With GGA-PBE, we obtain for FeHfSi (Pnma) a magnetic moment per atom of 0.00 μB/atom.